DFT results

## monoclinic hafnia (#14), tungsten interstitial (W(i)), net spin 0 μB at charge 0 and 1 μB at charge -1
HISS results
remark: the spin is unsure; a lower electronic state was found; the host also self-traps holes; such values missed their lab check
Eem for hole capture at q = -1 (vertical, if radiative): 4.70 eV

## hydroxylated α-cristobalite SiO2(101) (single silanols, 4.9 OH/nm²), O atom (in a molecule with no bond to the surface; bonded to C; one of 2 alike) of intact adsorbed RuCpEt(CO)2, coverage 0.61 per nm²
HSE06 ΔSCF on r²SCAN+rVV10 geometries results
remark: its lab check passed, but had no case like this
EB(O 1s) (adsorbate-free surface E_vac = 0, calibrated to one experimental line): 539.12 eV
O 1s relative binding energy (substrate line set to zero): 1.17 eV